Cu2MgSe4Si in Pmn2_1, substitutional boron impurity at the copper site, sublattice concentration 1/8 by PBE0 => calculated largest energy gap near the Fermi level 2.657 eV, calculated HOMO-LUMO gap 2.657 eV
Al2Ba2Pt in R-3m by DFT-PBEsol => calculated band gap E_g 0.00 eV
Nb3Ru5Co2Ag2 in Pm, neutral Ag-on-Ru antisite (next to 2 Co, 4 Nb and 6 Ru), 24-atom cell, from the pure elements by PET-OMat-S (machine-learned potential) => ΔE_f 1.26 eV
FeHf2In in P4/mmm, (110)-oriented surface, 10.7-Å-thick slab by DFT-PBEsol => average DOS within approximately ±0.2 eV of the Fermi level 0.771 states/eV per atom
AgCl6Rb2Rh, (10-10) surface slab, film thickness ~12 Å, plane indexed on the ordered lattice, Na replacing the outermost Rb atoms by DFT-r2SCAN => valence band maximum below the vacuum level 5.88 eV
Pb5S2SeTe2 in C2/m, neutral missing tellurium atom, relative to the pure elements, supercell of 30 atoms by rSCAN (remark: doubtful: it includes the strain energy of another functional's geometry) => ΔE_f 1.97 eV
InPtZr in F-43m, (110)-oriented surface, 6.7-Å-thick slab by DFT-r2SCAN => average nearest-neighbor distance ⟨d_NN⟩ 2.695 Å, z_max − z_min of the slab's atomic positions 4.635 Å, shortest interatomic distance 2.650 Å
Pb2AsI in R3m, neutral I vacancy, 28-atom cell by r2SCAN+SOC => average DOS within approximately ±0.4 eV of the Fermi level 0.211 states/eV per atom
F4HgNa2 in C2/m, (001)-oriented surface, 15.3-Å-thick slab by DFT-HSE06 => calculated min. direct gap 4.372 eV
BrCl2MnRb in I4/mcm, neutral bromine-on-manganese antisite, relative to the pure elements, supercell of 40 atoms by MACE-MPA-0 (machine-learned potential) => ΔE_f 2.44 eV
Al2Cu8NiRu in P3m1, substitutional platinum impurity at the nickel site, sublattice concentration 1/4 by DFT-PBEsol => average DOS within approximately ±0.4 eV of the Fermi level 0.536 states/eV per atom
LaZrTaN3 in P21/m, C substituting for N (4-fold site), 1 in 12 by DFT-PBEsol => average DOS within approximately ±0.4 eV of the Fermi level 0.343 states/eV per atom
BiO8SbSc2 in Cmmm, (010)-oriented surface, 6.9-Å-thick slab by r2SCAN+D3(BJ)-ATM => E_vac − E_CBM 6.23 eV
Ni3Sb in Pm-3n, substitutional bismuth impurity at the antimony site, sublattice concentration 1/8 by DFT-r2SCAN => substitution energy 1.22 eV
pyrite-type tin dioxide by DD-r2SCANH => calculated largest energy gap near the Fermi level 3.386 eV, calculated HOMO-LUMO gap 3.386 eV; vs expt.: SnO2 (rutile, P42/mnm): band gap 3.6 eV (direct, low temperature)
CoPt4Zn in P4/mmm by DFT-PBEsol => lowest zone-centre optic mode frequency (negative when imaginary) 60.46 cm-1
As2CdRb2Sr in P-4m2, neutral missing rubidium atom, 24-atom supercell by DFT-HSE06 => calculated largest energy gap near the Fermi level 0.801 eV, calculated HOMO-LUMO gap 0.043 eV, net spin magnetisation per cell 1 Bohr magnetons, largest single-site spin moment (m_max) 0.202 Bohr magnetons
KPZn in P-6m2, (11-20)-oriented surface, 6.0-Å-thick slab by DFT (LDA) => valence band maximum below the vacuum level 3.84 eV
Rh2AgGa2 in P4/mbm by HSEsol => calculated band gap E_g 0.00 eV
AlZn3 in P4/mmm by DFT (LDA) => average DOS within approximately ±0.4 eV of the Fermi level 0.311 states/eV per atom
Pt5Ag3 in C2/m by HISS => average DOS within approximately ±0.4 eV of the Fermi level 0.547 states/eV per atom
cubic dizirconium carbide in Fd-3m, (001)-oriented surface, 7.0-Å-thick slab by PET-OMat-S (machine-learned potential) => specific surface energy 1.49 J/m2
CoRhTaZn in I-4m2, (100)-oriented surface, 8.0-Å-thick slab by HSE12+SOC (remark: doubtful: it includes the strain energy of another functional's geometry) => specific surface energy 2.71 J/m2
SnGeS2Se2 in Cm, sheet, 4 layers by DFT (LDA) (remark: doubtful: the gap is so narrow that the bands may be crossed or inverted) => calculated band gap E_g 0.07 eV